DFT results

PET-MAD, anharmonic (SCPH), static frequency at 300 K, on a structure that the potential relaxed and DFT didn't gives Pb2La2O7 (No. 227) (temperature: 300) a lowest static optical phonon frequency at Γ (SCPH, ML potential, 300 K) of 73 1/cm.
PET-OMat, anharmonic (SCPH), static frequency at 300 K, on a structure that the potential relaxed and DFT didn't predicts that Ba2CrTaO6 (Fm-3m) (temperature: 300) has a lowest static optical phonon frequency at Γ (SCPH, ML potential, 300 K) of 123 1/cm.
PET-MAD, anharmonic (SCPH), static frequency at 300 K, on a structure that the potential relaxed and DFT didn't predicts that YPt2Al (P63/mmc) (temperature: 300) has a lowest static optical phonon frequency at Γ (SCPH, ML potential, 300 K) of 62 1/cm.
PET-OMat, anharmonic (SCPH), static frequency at 300 K, on a structure that the potential relaxed and DFT didn't gives BaCu2AcO5 (No. 123) (temperature: 300) a lowest static optical phonon frequency at Γ (SCPH, ML potential, 300 K) of 39 1/cm.